First-principles data

Ta-Ti-Mn-W compound Ta3TiMn8W4 (space group Pm-3m) by PET-OMat-S (machine-learned potential) → incompressibility 245 GPa
GeNTi2 (space group R-3m) by PET-MAD-S 1.6 (machine-learned potential) → incompressibility 153 GPa
LiNbRuSi (space group F-43m) by PET-OMat-S (machine-learned potential) → incompressibility 175 GPa
Ti5Mg3 (space group Cmmm) by EAM (force field) → incompressibility 105 GPa
Hf6NO (space group P-3) by MACE-MPA-0 (machine-learned potential) → incompressibility 168 GPa
Ca5Bi2O2 (calcium bismuth oxide) (space group P4/mmm) by SevenNet-0 (machine-learned potential) → incompressibility 49 GPa
PdZnO2 (palladium zinc oxide) (space group R-3m) by PET-OMat-S (machine-learned potential) → incompressibility 133 GPa
Ge2H7N3O2 (space group P-1) by rVV10 → incompressibility 16 GPa
Cs4CrSnBr12 (cesium chromium tin bromide) (space group R-3m) by MACE-MPA-0 (machine-learned potential) → incompressibility 8 GPa
Co-Ag-Al compound CoAg5Al (space group I4mm) by PET-OMat-S (machine-learned potential) → incompressibility 97 GPa
Mn2GeBr6 (space group C2/m) by rVV10 → incompressibility 23 GPa
AsHMgZn (space group R-3m) by MACE-MPA-0 (machine-learned potential) → incompressibility 56 GPa
Li-Sc-Rh-Pt compound LiScRhPt (space group F-43m) by PET-MAD-S 1.6 (machine-learned potential) → incompressibility 120 GPa
WTa5Ag2 (space group P-4m2) by r2SCAN → incompressibility 204 GPa
Fe7Pt3PdNi3 (space group P4mm), on the lattice of Fe7Co3PdNi3 by r2SCAN (remark: doubtful: it relaxed to a cell whose proportions differ from the given one's by over 8%) → incompressibility 287 GPa
Rb4CdAs2 (space group R-3m) by PBEsol → incompressibility 14 GPa
C4H6Te4 (space group P21/c) by rVV10 (remark: doubtful: the cells may differ in a second way, such as a distortion that only some of them made, so their differences needn't come from the stated change) → incompressibility 20 GPa
MgCd2Sn2Se5 (magnesium cadmium tin selenide) (space group R-3m) by PBEsol → incompressibility 63 GPa
Mn-Ta-Mo-Ir compound MnTaMoIr (space group F-43m) by PBEsol → incompressibility 248 GPa
Y2GaAl (space group P4/mmm) by PET-OMat-S (machine-learned potential) → incompressibility 65 GPa
Cs5AgAs2 (cesium silver arsenide) (space group R-3m) by PET-OMat-S+D3(BJ) (machine-learned potential) → incompressibility 15 GPa
Cr-Ir compound Cr5Ir (space group P4/mmm) by MACE-MPA-0 (machine-learned potential) → incompressibility 202 GPa
TiCo5 (space group F-43m), on the lattice of HfCo5 by r2SCAN (remark: doubtful) → incompressibility 138 GPa
Ti-Ni-Ag-Al compound TiNiAgAl (space group F-43m) by PBEsol → incompressibility 145 GPa